Computed values

We ran RPBE on the ordered W₀.₅Mo₀.₅Si₂ (100) surface [C2/m] (7.8 Å film) and found that its surface energy per unit area is 2.30 J/m2. We ran SevenNet-0 (machine-learned potential) on the CuAl₃ (111) surface [Pm3̄m] (6.7 Å film) and found that its surface energy per unit area is 0.55 J/m2. We ran PET-OMAD-S (machine-learned potential) on the ordered Si₀.₅Ge₀.₅O₂ (010) surface [Cmmm] (12.4 Å film) and found that its surface energy per unit area is 1.08 J/m2. When the SiGe₅C₆ (101̄0) surface [P31m] (9.5 Å film) is calculated with PET-OMat-S (machine-learned potential), the surface energy per unit area is 1.07 J/m2. When the nickel monoaluminide (112̄0) surface [R3̄m] (5.5 Å film) is calculated with DFT (LDA) (remark: doubtful: it includes the strain energy of another functional's geometry), the surface energy per unit area is 2.02 J/m2. We ran DFT (PBEsol) on the (11-20) surface of InGaPSb [R3m] (4.2 Å film) and found that its surface energy per unit area is 0.32 J/m2. We ran PET-MAD-S 1.6 (machine-learned potential) on the (10-10) surface of C14 SrMg2 [P63/mmc] (5.6 Å film) and found that its surface energy per unit area is 0.57 J/m2. We ran DFT (r2SCAN) on the EuSrO₂ (110) surface [P4/mmm] (10.3 Å film) (remark: doubtful: it includes the strain energy of another functional's geometry) and found that its surface energy per unit area is 0.61 J/m2. When the HfNbCN (112̄0) surface [P6̄m2] (5.6 Å film) is calculated with DFT (PBEsol), the surface energy per unit area is 1.83 J/m2. We ran PBE+D3(BJ) on the Ga₂InPAs₂ (100) surface [I4̄m2] (8.1 Å film) (remark: doubtful: it includes the strain energy of another functional's geometry) and found that its surface energy per unit area is 0.81 J/m2. When the Nb₄CN₂ (100) surface [I4/mmm] (11.1 Å film) is calculated with DFT (r2SCAN) (remark: doubtful: it includes the strain energy of another functional's geometry), the surface energy per unit area is 1.72 J/m2. We ran DFT (r2SCAN) on the tetragonal zirconium trialuminide (100) surface (8.0 Å film) and found that its surface energy per unit area is 1.82 J/m2.